First-principles data

Within r2SCAN+rVV10, Cs7NbIn3As5 (P-1) is found to have an electron mass (at 12° from [011]) of 1.4 m_e, an electron mass (at 26° from the normal to the ac plane) of 2.0 m_e and an electron mass (at 16° from the normal to the bc plane) of 3.5 m_e.
Ba5Gd8Co4O21 (I4/m) was studied in r2SCAN+U, where its electron mass (in the ab plane) equals 3.3 m_e and its electron mass (along c) equals 1.9 m_e.
Within r2SCAN+rVV10, RbLa2Br6 (C2/m) is found to have an electron mass (along a) of 0.19 m_e and an electron mass (along b) of 2.6 m_e.
KMgMoF6 (Imma) was studied in r2SCAN+U, where its electron mass (along b) equals 0.54 m_e, its electron mass (along c) equals 1.4 m_e and its electron mass (along a) equals 1.6 m_e.
Within DFT-r2SCAN, CeCdAsN (P4/nmm) is found to have an electron mass (in the ab plane) of 7.4 m_e and an electron mass (along c) of 4.5 m_e.
MnFeNb4O12 (P2_1) was studied in r2SCAN+U, where its electron mass (along c) equals 6.3 m_e, its electron mass (normal to the bc plane) equals 30 m_e and its electron mass (along b) equals 41 m_e.
Within r2SCAN+rVV10, C16H13NO5S2Se (P21) is found to have an electron mass (along a) of 3.5 m_e and an electron mass (along b) of 21 m_e.
NH4PH2S2 (Cmme) was studied in r2SCAN+rVV10, where its electron mass (along b) equals 0.20 m_e, its electron mass (along a) equals 2.2 m_e and its electron mass (along c) equals 2.9 m_e.
Within r2SCAN+U, Ba3Fe2TiO8 (Ama2) is found to have an electron mass (along b) of 1.4 m_e, an electron mass (along c) of 1.6 m_e and an electron mass (along a) of 2.1 m_e.
SrLaAgTe3 (Cmcm) was studied in r2SCAN+rVV10, where its electron mass (along a) equals 0.43 m_e, its electron mass (along c) equals 1.2 m_e and its electron mass (along b) equals 1.3 m_e.
CeZnAsN (R-3m) was studied in DFT-r2SCAN, where its electron mass (in the ab plane) equals 7.3 m_e and its electron mass (along c) equals 1.9 m_e.
MgMn2Br6 (C2/m) was studied in r2SCAN+U+rVV10, where its electron mass (along b) equals 0.66 m_e.
Cs2SrZn2S4 (C2/m) was studied in r2SCAN+rVV10, where its electron mass (along b) equals 0.26 m_e, its electron mass (at 17° from a) equals 0.38 m_e and its electron mass (at 17° from the normal to the ab plane) equals 0.40 m_e.
Within r2SCAN+rVV10, Rb2Cu2HfTe4 (C222) is found to have an electron mass (along a) of 0.39 m_e, an electron mass (along c) of 0.48 m_e and an electron mass (along b) of 1.2 m_e.
Mg14CdZnO16 (Pmmm) was studied in DFT-r2SCAN, where its electron mass (along a) equals 0.35 m_e, its electron mass (along b) equals 0.36 m_e and its electron mass (along c) equals 0.39 m_e.
NdOsO4 (Pna2_1) was studied in DFT-r2SCAN, where its electron mass (along b) equals 0.74 m_e, its electron mass (along a) equals 10 m_e and its electron mass (along c) equals 11 m_e.
Within DFT-r2SCAN, Pb6In10S21 (C2/m) is found to have an electron mass (along b) of 0.42 m_e, an electron mass (along [101]) of 0.71 m_e and an electron mass (at 26° from c) of 1.1 m_e.
CaY2S4 (Pnma) was studied in DFT-r2SCAN, where its electron mass (along b) equals 0.33 m_e, its electron mass (along c) equals 0.81 m_e and its electron mass (along a) equals 1.3 m_e.
Within DFT-r2SCAN, Sr3MgGe2 (Ibam) is found to have an electron mass (along c) of 0.29 m_e, an electron mass (along a) of 0.41 m_e and an electron mass (along b) of 0.52 m_e.
Within DFT-r2SCAN, BiPtSbO6 (P-31c) is found to have an electron mass (in the ab plane) of 1.1 m_e and an electron mass (along c) of 0.65 m_e.
C17H16O3S (P-1) was studied in r2SCAN+rVV10, where its electron mass (at 20° from a) equals 3.0 m_e, its electron mass (at 20° from the normal to the ac plane) equals 14 m_e and its electron mass (at 9° from c) equals 32 m_e.
Within DFT-r2SCAN, Li7Nb8O24 (P1) is found to have an electron mass (at 6° from [110]) of 14 m_e and an electron mass (at 29° from a) of 21 m_e.
Within r2SCAN+rVV10, C16H14O2S (P-1) is found to have an electron mass (at 4° from [011]) of 6.8 m_e, an electron mass (at 26° from b) of 7.8 m_e and an electron mass (at 8° from the normal to the bc plane) of 35 m_e.
Within r2SCAN+rVV10, C8H5BrO3 (P2_1/c) is found to have an electron mass (along b) of 3.9 m_e, an electron mass (at 35° from the normal to the bc plane) of 23 m_e and an electron mass (at 20° from [10−1]) of 41 m_e.